Calculated properties

Q: What does r²SCAN give for Nb3ZrC4 (Pm-3m)?
A: The bulk modulus B is 290 GPa.

Task: estimate the r²SCAN+rVV10 result for a film of Cmcm HfTe5(010) on Pnma IrGe(101).
Answer: ideal work of separation 0.924 J m-2, shortest interatomic distance across the interface 2.57 Å and work function of the film minus that of the substrate -0.159 eV

Task: estimate the r²SCAN+rVV10 with HSE06 band edges result for a Pmmn Cu3Sn(100)/I-42m Cu2CdGeTe4(110) Schottky contact (remark: this method failed a lab check: a barrier's change between two metals on one substrate).
Answer: n-type SBH 0.324 eV and p-type SBH 0.202 eV

Task: estimate the r²SCAN+rVV10 result for Sr3Al2P4 (C2/c).
Answer: bulk modulus B 57 GPa

Q: What does r²SCAN+rVV10 give for a film of P6_3/mmc InSe(0001) on P6_3/mmc CaIn2P2(0001)?
A: The shortest interatomic distance across the interface is 3.23 Å and the potential step due to the interface dipole is 0.205 eV.

Q: What does r²SCAN+rVV10 give for a film of I4/mcm W5Si3(110) on Fd-3m Si(111)?
A: The shortest interatomic distance across the interface is 2.31 Å and the potential step due to the interface dipole is 0.0404 eV.

Task: estimate the r²SCAN+rVV10 with HSE06 band edges result for P6/mmm NbB2(0001) on Fm-3m SnF3(111), fit 2 (remark: this method failed a lab check: a barrier's change between two metals on one substrate).
Answer: n-type SBH 1.48 eV and p-type SBH 2.49 eV

Task: estimate the r²SCAN result for Ga2CoFe5 (R3m).
Answer: ρ_calc 8.29 g/cc, energy above the convex hull of competing phases 61 meV/atom, cohesive energy of the solid 4.31 eV atom⁻¹ and N(EF) 0.67 per eV per atom